HfFeGa5 [P4/mmm] | PBEsol | atomic volume 15.7 Å^3/atom